Compound & Symmetry & System & Theory & Remark & Substitution energy [eV] \\
\hline
TaNbCN & #6 & substitutional W on the Nb site (site 3 of 3), on 1 of 6 sublattice sites & DFT-PBE & doubtful: it includes the strain energy of another functional's geometry & 1.93 \\